Computed values

clean (110) surface of molybdenum, MoCl5 adsorbed on a full inhibitor layer of ethanethiol (bound by EtSH → C2H5S* + ½ H2; 5.9 per nm²), less one molecule per cell,, A = 1.54 nm² per cell / optB88-vdW//r2SCAN+rVV10 (remark: not checked against measurements; the inhibitors move aside, over an unknown barrier) / adsorption energy for molecular (undissociated) adsorption, negative if favorable -3.45 eV
hydroxylated α-quartz SiO₂(0001) (9.7 geminal silanols per nm²) with 9.7 OH per nm² exchanged for F, surface area of 1.44 nm² per cell / HSE06//r2SCAN+rVV10 / valence band edge of the slab, referenced to the vacuum level -10.27 eV / absolute conduction band edge energy of the slab (vacuum scale) -2.55 eV
one added water molecule (whole or as two hydroxyls) in amorphous In-Ga-Zn oxide (In:Ga:Zn = 4:2:3), at a site beside a void where it rests at charge 0 as two hydroxyls, with O bonded to Zn at 2.02 Å, In at 2.18 Å, In at 2.43 Å, and O bonded to Zn at 2.01 Å, Zn at 2.07 Å, In at 2.42 Å, Fermi level at the conduction band minimum, against water vapour / DFT (r2SCAN) (remark: a learned potential made the glass; not checked against measurements, and a related check on crystals missed; without dispersion; one site in one model) / charged-state formation energy (q = 0) -0.88 eV
pristine ruthenium (0001) substrate, surface Ru atom (bonded to 9 Ru, and to C and Ga of the adsorbate; 0.1 Å above the adsorbate-free surface's top heavy atom; one of 3 alike) beside intact adsorbed GaEt3, 0.99 nm⁻² coverage / r2SCAN on r2SCAN+rVV10 geometries (remark: at best metastable, as a reacted form is lower) / ground-state q_Bader(Ru) -0.01 e / QTAIM charge of Ru in the presence of the core hole, including the hole's charge -0.27 e
scission of the Si-N bond of Si(OH)₃-N(SiH₃)₂ (a Si3N4 model cluster) by HF₂⁻ in aqueous solution, plus 3 explicit H2O, etchant conc. 1 M, proceeding associatively on a path other than the lowest found / LC-ωPBE-D3(BJ)/SMD//B3LYP-D4 (remark: this method missed its lab check; ωB97M-V's Si-N barriers are far below those from measured etch rates) / Gibbs free energy of activation ΔG‡ at 25 °C for the greatest climb from the reactants or any previously reached minimum 78.0 kJ mol⁻¹
gas-phase reaction InMe2(NMe2) → InMe2 + NMe2 / ωB97M(2)//PBE0-D3(BJ) (remark: not checked against measurements) / BDE at 298 K 273.2 kJ mol⁻¹
m-hafnium oxide, Cu at an interstitial site, total magnetization (μB): 0 for q = +1, 1 for q = 0 / hybrid DFT (HSE06) (remark: one charge is never the lowest (negative U); the host also self-traps holes; such energies were too low in their lab check) / E_em^vert (h⁺ capture, initial q = 0) 3.76 eV
gas-phase ligand exchange Ru(Me-amd)2(CO)2 + Al(CH3)3 → Ru(Me-amd)(CH3)(CO)2 + Al(Me-amd)(CH3)2, Me-amd: N,N'-dimethylacetamidinate / ωB97M-V//ωB97X-D3(BJ) (remark: not checked against measurements) / enthalpy of the singlet transition state for step 1 of 2 relative to the separated reactants at 298 K -35.6 kJ mol⁻¹
gas-phase dissociative electron attachment e⁻ + SnHEt → SnEt + H⁻ / B2GP-PLYP-D3(BJ)//ωB97X-D3(BJ) (remark: not checked against measurements) / E_th (thermochemical, 0 K) 2.01 eV
Al(CH₃CH(CH₂)CH₃)Br₂ adsorbed at the (110) face of Al₃Ti with Al termination / r2SCAN+rVV10//rev-vdW-DF2 (remark: the same calculation in rev-vdW-DF2 missed its lab check on binding energies) / adsorption free energy in the harmonic approximation at 200 °C and 10 Pa -0.67 eV / adsorption free energy in the harmonic approximation at 300 °C and 10 Pa -0.38 eV / adsorption free energy in the harmonic approximation at 400 °C and 10 Pa -0.10 eV
Ga–Sc co-doped polar o-phase ZrO₂ (Pca2_1) with Ga on 3.12% and Sc on 3.12% of cation sites, compensated by vacancies on 1.56% of O sites, no applied stress, random alloy modelled by one Zr₃₀GaScO₆₃ SQS, single-domain, axis convention: 1 the longest axis, 3 parallel to P on the fluorite-referenced branch / DFT (PBEsol) (remark: not checked against measurements) / stiffness coefficient C44 71 GPa / stiffness coefficient C55 70 GPa / stiffness coefficient C66 106 GPa
aluminum (Al) (Fm3̄m), Ga substituting for Al at an intrinsic stacking fault (ISF) on (111), bulk site taken as the zero of energy / r2SCAN (VASP) (remark: not checked against measurements) / segregation energy in a hexagonally stacked layer 1.2 Å from the fault centre -0.030 eV / site energy at 3.5 Å from the fault center (cubic stacking) 0.009 eV / site energy at 5.8 Å from the fault center (cubic stacking) -0.010 eV / site energy at 10.4 Å from the fault center (cubic stacking) 0.002 eV
an adlayer of atomic C on Al/Rh-terminated RhAl(110), 1.01 nm² cell / rev-vdW-DF2 (remark: the surface itself rearranges; at best metastable in rev-vdW-DF2) / work function at an adsorbate density of 7.9 nm⁻² 5.12 eV / mean Bader charge per adsorbate at 7.9 per nm² -1.36 e / work function at an adsorbate density of 10.9 nm⁻² 4.58 eV / mean Bader charge per adsorbate at 10.9 per nm² -1.46 e / work function at an adsorbate density of 11.9 nm⁻² 4.40 eV / mean Bader charge per adsorbate at 11.9 per nm² -1.41 e
gas-phase dissociation Ir(NMe2)3⁺ → Ir(NMe2)2 + NMe2⁺ / ωB97M-V//ωB97X-D3(BJ) (remark: not checked against measurements; a ground state's spin is unsure; the ion is taken intact, though it has a lower isomer) / 0 K dissociation energy 4.99 eV
amorphous InGaZnO4 (cooled at 3 K/ps), O atom (neighbours Ga at 1.88 Å (which has 4 O), In at 2.22 Å (6 O), In at 2.28 Å (5 O), In at 2.31 Å (6 O)), defect-free, quenched sample 2 / HSE06 ΔSCF on r2SCAN geometries (remark: not checked against measurements; a learned potential made the glass) / ΔBE(O 1s) relative to the O mean in the defect-free film 0.05 eV
clean (110) surface of tungsten, reaction MoCl5 → MoCl4* + Cl* at a full inhibitor layer of 3-hexyne (bound by hexyne → C6H9* + ½ H2; 3.4 per nm²), A = 1.48 nm² per cell / rev-vdW-DF2//r2SCAN+rVV10 (remark: not checked against measurements; the inhibitors move aside, over an unknown barrier) / reaction energy before product desorption, relative to the separated reactants -0.01 eV